Relaxed structures from a DFT study of iPrOH adsorbed on hydroxylated monoclinic HfO2(001), with 7.6 bridging OH per nm²

They can include metastable forms and reference structures, such as a clean host or a free molecule. Learned potentials proposed many of the starting structures, and made any amorphous part.

A slab (C3H24Hf32O73), relaxed in r2SCAN+rVV10 with the first 36 atoms held:
132
Lattice="10.179 0 0 0 10.3684 0 0 0 32" pbc="T T F"
H 3.292 1.962 5
H 8.381 1.962 5.001
H 3.289 7.146 5
H 8.379 7.145 5
O 3.831 1.323 5.473
O 8.92 1.323 5.473
O 3.829 6.508 5.472
O 8.919 6.507 5.472
H 0.565 0.193 5.641
H 5.654 0.192 5.641
H 0.564 5.377 5.64
H 5.653 5.374 5.643
O 4.339 3.885 5.775
O 9.429 3.885 5.775
O 4.34 9.069 5.774
O 9.429 9.069 5.774
O 1.188 0.791 6.1
O 6.277 0.791 6.099
O 1.187 5.975 6.099
O 6.276 5.973 6.1
Hf 2.993 4.966 6.691
Hf 8.083 4.966 6.691
Hf 2.994 10.15 6.691
Hf 8.083 10.15 6.691
Hf 5.069 2.405 6.925
Hf 10.159 2.406 6.925
Hf 5.069 7.59 6.924
Hf 10.158 7.59 6.924
O 1.733 3.438 7.218
O 6.823 3.437 7.218
O 1.733 8.621 7.218
O 6.823 8.621 7.218
O 3.591 1.225 8.029
O 8.681 1.225 8.029
O 3.591 6.409 8.028
O 8.681 6.409 8.028
O 4.031 3.886 8.317
O 9.126 3.888 8.315
O 4.033 9.07 8.308
O 9.124 9.071 8.309
O 0.815 1.644 8.834
O 5.905 1.644 8.829
O 0.816 6.826 8.838
O 5.904 6.828 8.833
Hf 2.458 2.776 9.208
Hf 7.552 2.771 9.2
Hf 2.463 7.957 9.202
Hf 7.554 7.953 9.199
Hf 4.696 0.22 9.651
Hf 9.788 0.217 9.651
Hf 4.7 5.403 9.654
Hf 9.798 5.399 9.663
O 6.392 4.263 9.938
O 1.293 9.44 9.947
O 6.386 9.444 9.934
O 1.302 4.259 9.964
O 3.124 1.332 10.6
O 8.222 1.329 10.59
O 3.128 6.513 10.605
O 8.223 6.509 10.603
O 3.624 3.847 10.895
O 8.717 3.839 10.881
O 3.618 9.027 10.868
O 8.708 9.02 10.869
O 0.363 0.907 11.529
O 5.451 0.911 11.515
O 0.365 6.084 11.55
O 5.457 6.089 11.522
Hf 7.139 4.94 11.816
Hf 2.054 10.133 11.818
Hf 7.143 10.14 11.8
Hf 2.074 4.957 11.852
Hf 4.278 2.397 12.277
Hf 9.399 2.408 12.27
Hf 4.281 7.576 12.267
Hf 9.363 7.576 12.269
O 0.887 3.505 12.637
O 5.969 3.475 12.593
O 0.836 8.698 12.627
O 5.937 8.712 12.614
O 2.7 1.286 13.176
O 7.83 1.274 13.153
O 2.709 6.48 13.194
O 7.774 6.462 13.181
O 8.27 3.948 13.445
O 3.157 9.133 13.422
O 8.252 9.133 13.424
O 3.2 3.965 13.499
O 5.028 1.689 14.224
O 5.003 6.944 14.212
O 10.104 1.763 14.276
O 10.026 6.963 14.283
Hf 6.782 2.707 14.495
Hf 1.644 7.938 14.532
Hf 6.756 7.966 14.509
Hf 1.684 2.789 14.563
Hf 3.739 0.199 14.778
Hf 8.86 0.205 14.775
Hf 8.781 5.405 14.808
Hf 3.752 5.455 14.901
O 5.547 4.252 15.253
O 0.433 4.412 15.323
O 5.569 9.568 15.348
O 0.499 9.595 15.356
O 2.421 1.296 15.726
O 7.507 1.265 15.708
H 1.061 5.088 15.681
O 2.226 6.426 15.7
O 7.402 6.484 15.751
H 1.124 10.216 15.785
H 6.197 10.188 15.774
H 6.118 4.697 15.893
O 7.958 3.844 16.012
O 2.951 8.973 15.972
O 8.028 9.02 15.977
O 2.885 3.866 16.071
H 3.562 8.324 16.34
H 3.441 3.171 16.435
H 8.58 8.36 16.402
H 8.515 3.197 16.454
H 5.758 6.448 16.694
O 4.78 6.359 16.797
H 5.152 4.045 18.1
H 3.39 5.79 18.138
C 4.441 6.084 18.185
H 3.961 8.15 18.59
C 5.295 4.944 18.7
H 6.355 5.214 18.666
H 5.64 7.705 18.949
C 4.602 7.361 18.984
H 5.035 4.712 19.734
H 4.334 7.192 20.028

A slab (C3H24Hf32O73), relaxed in r2SCAN+rVV10 with the first 36 atoms held:
132
Lattice="10.179 0 0 0 10.3684 0 0 0 32" pbc="T T F"
H 3.292 1.962 5
H 8.381 1.962 5.001
H 3.289 7.146 5
H 8.379 7.145 5
O 3.831 1.323 5.473
O 8.92 1.323 5.473
O 3.829 6.508 5.472
O 8.919 6.507 5.472
H 0.565 0.193 5.641
H 5.654 0.192 5.641
H 0.564 5.377 5.64
H 5.653 5.374 5.643
O 4.339 3.885 5.775
O 9.429 3.885 5.775
O 4.34 9.069 5.774
O 9.429 9.069 5.774
O 1.188 0.791 6.1
O 6.277 0.791 6.099
O 1.187 5.975 6.099
O 6.276 5.973 6.1
Hf 2.993 4.966 6.691
Hf 8.083 4.966 6.691
Hf 2.994 10.15 6.691
Hf 8.083 10.15 6.691
Hf 5.069 2.405 6.925
Hf 10.159 2.406 6.925
Hf 5.069 7.59 6.924
Hf 10.158 7.59 6.924
O 1.733 3.438 7.218
O 6.823 3.437 7.218
O 1.733 8.621 7.218
O 6.823 8.621 7.218
O 3.591 1.225 8.029
O 8.681 1.225 8.029
O 3.591 6.409 8.028
O 8.681 6.409 8.028
O 4.031 3.886 8.318
O 9.126 3.888 8.315
O 4.033 9.07 8.309
O 9.124 9.071 8.309
O 0.815 1.644 8.834
O 5.906 1.643 8.828
O 0.816 6.826 8.838
O 5.904 6.826 8.833
Hf 2.458 2.776 9.209
Hf 7.552 2.771 9.2
Hf 2.463 7.957 9.203
Hf 7.554 7.952 9.198
Hf 4.696 0.22 9.651
Hf 9.788 0.217 9.651
Hf 4.699 5.403 9.655
Hf 9.798 5.399 9.663
O 6.39 4.262 9.94
O 1.294 9.44 9.946
O 6.385 9.442 9.935
O 1.302 4.258 9.964
O 3.124 1.331 10.601
O 8.222 1.328 10.589
O 3.128 6.512 10.604
O 8.223 6.508 10.602
O 3.624 3.846 10.896
O 8.717 3.838 10.881
O 3.618 9.026 10.869
O 8.707 9.02 10.867
O 0.363 0.906 11.528
O 5.452 0.912 11.513
O 0.365 6.083 11.55
O 5.456 6.09 11.524
Hf 7.138 4.939 11.816
Hf 2.054 10.132 11.818
Hf 7.142 10.139 11.799
Hf 2.075 4.957 11.853
Hf 4.277 2.395 12.278
Hf 9.4 2.408 12.269
Hf 4.279 7.575 12.269
Hf 9.363 7.575 12.267
O 0.888 3.504 12.636
O 5.965 3.477 12.597
O 0.836 8.697 12.624
O 5.935 8.713 12.617
O 2.699 1.285 13.177
O 7.83 1.273 13.152
O 2.711 6.479 13.193
O 7.772 6.462 13.179
O 8.269 3.946 13.445
O 3.155 9.133 13.422
O 8.252 9.134 13.421
O 3.201 3.966 13.504
O 5.03 1.68 14.219
O 5 6.944 14.226
O 10.104 1.762 14.274
O 10.023 6.962 14.279
Hf 6.781 2.702 14.494
Hf 1.643 7.936 14.529
Hf 6.755 7.971 14.508
Hf 1.685 2.787 14.564
Hf 3.74 0.194 14.782
Hf 8.862 0.204 14.773
Hf 8.779 5.405 14.804
Hf 3.752 5.452 14.91
O 5.535 4.229 15.267
O 0.427 4.411 15.32
O 0.498 9.593 15.354
O 5.57 9.569 15.352
O 2.424 1.298 15.727
O 7.511 1.266 15.707
H 1.057 5.09 15.67
O 2.216 6.42 15.691
O 7.397 6.483 15.745
H 1.123 10.207 15.791
H 6.198 10.187 15.78
H 6.116 4.656 15.912
O 7.951 3.848 16.015
O 2.944 8.969 15.969
O 8.028 9.018 15.973
O 2.877 3.866 16.077
H 3.431 3.172 16.447
H 3.52 8.331 16.405
H 8.574 8.362 16.411
H 8.507 3.201 16.458
H 5.785 6.415 16.599
O 4.827 6.319 16.828
H 4.823 4.674 18.084
H 2.589 5.759 18.081
C 4.737 5.765 18.177
H 6.85 6.036 18.54
C 3.381 6.126 18.732
H 3.286 7.211 18.82
C 5.893 6.304 18.992
H 5.831 7.392 19.061
H 3.263 5.686 19.723
H 5.863 5.889 20.001

A slab (C3H24Hf32O73), relaxed in r2SCAN+rVV10 with the first 36 atoms held:
132
Lattice="10.179 0 0 0 10.3684 0 0 0 32" pbc="T T F"
H 3.292 1.962 5
H 8.381 1.962 5.001
H 3.289 7.146 5
H 8.379 7.145 5
O 3.831 1.323 5.473
O 8.92 1.323 5.473
O 3.829 6.508 5.472
O 8.919 6.507 5.472
H 0.565 0.193 5.641
H 5.654 0.192 5.641
H 0.564 5.377 5.64
H 5.653 5.374 5.643
O 4.339 3.885 5.775
O 9.429 3.885 5.775
O 4.34 9.069 5.774
O 9.429 9.069 5.774
O 1.188 0.791 6.1
O 6.277 0.791 6.099
O 1.187 5.975 6.099
O 6.276 5.973 6.1
Hf 2.993 4.966 6.691
Hf 8.083 4.966 6.691
Hf 2.994 10.15 6.691
Hf 8.083 10.15 6.691
Hf 5.069 2.405 6.925
Hf 10.159 2.406 6.925
Hf 5.069 7.59 6.924
Hf 10.158 7.59 6.924
O 1.733 3.438 7.218
O 6.823 3.437 7.218
O 1.733 8.621 7.218
O 6.823 8.621 7.218
O 3.591 1.225 8.029
O 8.681 1.225 8.029
O 3.591 6.409 8.028
O 8.681 6.409 8.028
O 4.031 3.886 8.317
O 9.126 3.888 8.314
O 4.033 9.07 8.308
O 9.124 9.071 8.309
O 0.815 1.644 8.834
O 5.905 1.644 8.83
O 0.816 6.826 8.838
O 5.903 6.828 8.833
Hf 2.458 2.776 9.208
Hf 7.553 2.771 9.2
Hf 2.463 7.957 9.202
Hf 7.554 7.953 9.199
Hf 4.696 0.22 9.651
Hf 9.788 0.217 9.651
Hf 4.7 5.402 9.655
Hf 9.797 5.399 9.663
O 6.392 4.264 9.937
O 1.293 9.44 9.947
O 6.386 9.444 9.934
O 1.302 4.258 9.964
O 3.124 1.331 10.6
O 8.222 1.328 10.59
O 3.128 6.512 10.605
O 8.223 6.508 10.603
O 3.624 3.846 10.894
O 8.717 3.838 10.88
O 3.618 9.026 10.868
O 8.707 9.019 10.869
O 0.363 0.905 11.529
O 5.449 0.907 11.517
O 5.455 6.087 11.524
O 0.365 6.083 11.55
Hf 7.139 4.939 11.816
Hf 2.053 10.132 11.818
Hf 7.142 10.138 11.8
Hf 2.074 4.956 11.851
Hf 4.278 2.396 12.277
Hf 9.398 2.407 12.269
Hf 4.28 7.576 12.267
Hf 9.363 7.575 12.269
O 0.886 3.503 12.635
O 5.971 3.47 12.59
O 0.836 8.697 12.627
O 5.938 8.709 12.614
O 2.7 1.284 13.176
O 7.829 1.273 13.153
O 2.708 6.479 13.194
O 7.774 6.461 13.181
O 8.27 3.947 13.443
O 3.156 9.132 13.422
O 8.252 9.132 13.424
O 3.2 3.964 13.496
O 5.026 1.692 14.227
O 5 6.946 14.217
O 10.103 1.762 14.276
O 10.025 6.962 14.283
Hf 6.782 2.706 14.495
Hf 1.644 7.937 14.532
Hf 6.756 7.963 14.51
Hf 1.684 2.786 14.561
Hf 3.74 0.197 14.779
Hf 8.86 0.203 14.775
Hf 8.783 5.403 14.806
Hf 3.751 5.454 14.899
O 5.552 4.26 15.243
O 0.434 4.411 15.322
O 5.57 9.568 15.348
O 0.499 9.594 15.356
O 2.419 1.294 15.726
O 7.506 1.263 15.707
H 1.063 5.088 15.678
O 2.222 6.423 15.699
O 7.4 6.478 15.75
H 1.124 10.215 15.785
H 6.198 10.189 15.773
H 6.131 4.728 15.861
O 7.961 3.84 16.009
O 2.951 8.971 15.972
O 8.028 9.016 15.976
O 2.888 3.863 16.068
H 3.558 8.323 16.347
H 3.443 3.167 16.433
H 8.582 8.358 16.404
H 8.518 3.193 16.45
H 5.74 6.442 16.718
O 4.763 6.348 16.808
H 5.18 4.006 18.044
H 3.369 5.703 18.111
C 4.41 6.022 18.184
H 3.872 8.062 18.639
C 5.285 4.888 18.677
H 6.338 5.186 18.673
C 4.525 7.276 19.023
H 5.554 7.645 19.023
H 5.013 4.615 19.697
H 4.238 7.068 20.055

A slab (C3H24Hf32O73), relaxed in r2SCAN+rVV10 with the first 36 atoms held:
132
Lattice="10.179 0 0 0 10.3684 0 0 0 32" pbc="T T F"
H 3.292 1.962 5
H 8.381 1.962 5.001
H 3.289 7.146 5
H 8.379 7.145 5
O 3.831 1.323 5.473
O 8.92 1.323 5.473
O 3.829 6.508 5.472
O 8.919 6.507 5.472
H 0.565 0.193 5.641
H 5.654 0.192 5.641
H 0.564 5.377 5.64
H 5.653 5.374 5.643
O 4.339 3.885 5.775
O 9.429 3.885 5.775
O 4.34 9.069 5.774
O 9.429 9.069 5.774
O 1.188 0.791 6.1
O 6.277 0.791 6.099
O 1.187 5.975 6.099
O 6.276 5.973 6.1
Hf 2.993 4.966 6.691
Hf 8.083 4.966 6.691
Hf 2.994 10.15 6.691
Hf 8.083 10.15 6.691
Hf 5.069 2.405 6.925
Hf 10.159 2.406 6.925
Hf 5.069 7.59 6.924
Hf 10.158 7.59 6.924
O 1.733 3.438 7.218
O 6.823 3.437 7.218
O 1.733 8.621 7.218
O 6.823 8.621 7.218
O 3.591 1.225 8.029
O 8.681 1.225 8.029
O 3.591 6.409 8.028
O 8.681 6.409 8.028
O 4.037 3.888 8.315
O 9.121 3.886 8.318
O 4.035 9.071 8.308
O 9.123 9.07 8.309
O 0.816 1.644 8.829
O 5.905 1.644 8.834
O 0.815 6.826 8.833
O 5.905 6.826 8.838
Hf 2.463 2.771 9.2
Hf 7.548 2.776 9.208
Hf 2.464 7.952 9.198
Hf 7.553 7.957 9.203
Hf 4.699 0.216 9.651
Hf 9.786 0.22 9.651
Hf 4.708 5.398 9.663
Hf 9.789 5.402 9.655
O 1.301 4.262 9.94
O 1.296 9.442 9.935
O 6.383 9.44 9.946
O 6.392 4.258 9.964
O 3.132 1.327 10.589
O 8.214 1.33 10.601
O 3.133 6.508 10.602
O 8.218 6.512 10.604
O 3.627 3.838 10.881
O 8.713 3.846 10.896
O 3.618 9.019 10.867
O 8.707 9.025 10.87
O 0.362 0.911 11.514
O 5.452 0.905 11.528
O 0.367 6.089 11.524
O 5.455 6.082 11.55
Hf 2.049 4.938 11.816
Hf 2.053 10.139 11.799
Hf 7.143 10.132 11.818
Hf 7.164 4.956 11.853
Hf 4.311 2.407 12.269
Hf 9.367 2.394 12.278
Hf 4.273 7.574 12.267
Hf 9.369 7.575 12.269
O 0.877 3.476 12.597
O 5.978 3.503 12.636
O 0.846 8.712 12.618
O 5.926 8.696 12.624
O 2.741 1.273 13.152
O 7.789 1.284 13.177
O 2.683 6.461 13.179
O 7.801 6.479 13.193
O 3.18 3.946 13.445
O 3.162 9.133 13.421
O 8.245 9.132 13.422
O 8.29 3.965 13.503
O 10.119 1.68 14.22
O 10.089 6.945 14.228
O 5.015 1.762 14.274
O 4.934 6.961 14.28
Hf 1.692 2.702 14.494
Hf 6.733 7.936 14.529
Hf 1.666 7.97 14.508
Hf 6.774 2.786 14.563
Hf 3.773 0.204 14.773
Hf 8.829 0.194 14.782
Hf 3.69 5.404 14.804
Hf 8.841 5.451 14.91
O 0.447 4.23 15.265
O 5.517 4.41 15.32
O 0.481 9.57 15.352
O 5.587 9.592 15.353
O 2.421 1.265 15.707
O 7.513 1.296 15.726
H 6.147 5.091 15.668
O 7.306 6.419 15.691
O 2.307 6.482 15.745
H 1.109 10.188 15.78
H 6.213 10.207 15.79
H 1.028 4.66 15.908
O 2.862 3.847 16.014
O 2.939 9.017 15.973
O 8.035 8.968 15.969
O 7.967 3.864 16.076
H 8.521 3.171 16.447
H 8.61 8.329 16.405
H 3.485 8.361 16.411
H 3.418 3.2 16.458
H 0.694 6.414 16.6
O 9.915 6.314 16.83
H 9.947 4.668 18.084
H 7.686 5.691 18.078
C 9.833 5.756 18.178
H 1.758 6.08 18.551
C 8.466 6.082 18.728
H 8.342 7.164 18.812
C 0.792 6.321 19
H 0.702 7.407 19.073
H 8.358 5.642 19.721
H 0.769 5.903 20.007

A slab (C3H24Hf32O73), relaxed in r2SCAN+rVV10 with the first 36 atoms held:
132
Lattice="10.179 0 0 0 10.3684 0 0 0 32" pbc="T T F"
H 3.292 1.962 5
H 8.381 1.962 5.001
H 3.289 7.146 5
H 8.379 7.145 5
O 3.831 1.323 5.473
O 8.92 1.323 5.473
O 3.829 6.508 5.472
O 8.919 6.507 5.472
H 0.565 0.193 5.641
H 5.654 0.192 5.641
H 0.564 5.377 5.64
H 5.653 5.374 5.643
O 4.339 3.885 5.775
O 9.429 3.885 5.775
O 4.34 9.069 5.774
O 9.429 9.069 5.774
O 1.188 0.791 6.1
O 6.277 0.791 6.099
O 1.187 5.975 6.099
O 6.276 5.973 6.1
Hf 2.993 4.966 6.691
Hf 8.083 4.966 6.691
Hf 2.994 10.15 6.691
Hf 8.083 10.15 6.691
Hf 5.069 2.405 6.925
Hf 10.159 2.406 6.925
Hf 5.069 7.59 6.924
Hf 10.158 7.59 6.924
O 1.733 3.438 7.218
O 6.823 3.437 7.218
O 1.733 8.621 7.218
O 6.823 8.621 7.218
O 3.591 1.225 8.029
O 8.681 1.225 8.029
O 3.591 6.409 8.028
O 8.681 6.409 8.028
O 4.033 3.887 8.313
O 9.124 3.888 8.312
O 4.034 9.072 8.31
O 9.123 9.071 8.312
O 0.815 1.643 8.835
O 5.904 1.644 8.835
O 0.816 6.826 8.834
O 5.903 6.828 8.835
Hf 2.462 2.772 9.204
Hf 7.553 2.771 9.202
Hf 2.463 7.955 9.201
Hf 7.552 7.955 9.203
Hf 4.699 0.217 9.654
Hf 9.788 0.218 9.655
Hf 4.699 5.401 9.655
Hf 9.79 5.402 9.656
O 6.388 4.259 9.945
O 1.295 9.44 9.947
O 6.388 9.444 9.945
O 1.297 4.258 9.95
O 3.129 1.327 10.597
O 8.219 1.327 10.597
O 3.128 6.511 10.6
O 8.22 6.511 10.597
O 3.621 3.839 10.88
O 8.714 3.838 10.878
O 3.623 9.022 10.869
O 8.712 9.023 10.878
O 0.361 0.905 11.533
O 5.449 0.901 11.535
O 0.364 6.09 11.534
O 5.451 6.085 11.531
Hf 2.055 4.949 11.822
Hf 7.145 4.948 11.819
Hf 2.057 10.135 11.816
Hf 7.145 10.132 11.819
Hf 4.288 2.398 12.275
Hf 9.38 2.4 12.274
Hf 4.288 7.583 12.268
Hf 9.375 7.583 12.276
O 0.865 3.505 12.627
O 5.953 3.504 12.62
O 0.857 8.697 12.632
O 5.952 8.687 12.618
O 2.709 1.284 13.171
O 7.803 1.281 13.17
O 2.709 6.47 13.181
O 7.798 6.464 13.171
O 8.264 3.946 13.439
O 3.178 3.954 13.447
O 3.173 9.136 13.419
O 8.259 9.13 13.44
O 4.997 1.766 14.271
O 10.093 1.754 14.276
O 4.996 6.939 14.258
O 10.085 6.942 14.269
Hf 6.767 2.759 14.538
Hf 1.682 7.947 14.533
Hf 6.761 7.948 14.543
Hf 1.679 2.76 14.551
Hf 3.748 0.206 14.786
Hf 8.834 0.212 14.792
Hf 3.746 5.4 14.796
Hf 8.834 5.399 14.79
O 0.477 4.396 15.334
O 5.572 4.4 15.32
O 0.469 9.574 15.345
O 5.595 9.612 15.307
O 2.412 1.301 15.722
O 7.482 1.291 15.717
H 1.104 5.043 15.73
O 2.323 6.423 15.724
O 7.482 6.476 15.719
H 6.217 10.239 15.736
H 6.192 5.011 15.77
H 1.106 10.184 15.771
O 2.946 8.997 15.912
O 2.934 3.849 16.009
O 8.001 3.85 15.998
O 8.008 9.029 15.997
H 3.485 3.176 16.419
H 8.536 3.206 16.468
H 8.555 8.385 16.451
H 3.164 8.591 16.784
H 4.935 6.797 16.859
H 2.797 6.873 17.46
C 4.686 6.9 17.934
O 3.358 7.432 18.037
H 5.565 8.87 18.017
H 4.031 4.855 18.192
H 6.667 7.555 18.443
H 5.767 5.105 18.45
C 5.64 7.911 18.532
C 4.777 5.54 18.602
H 5.406 8.058 19.588
H 4.596 5.641 19.674
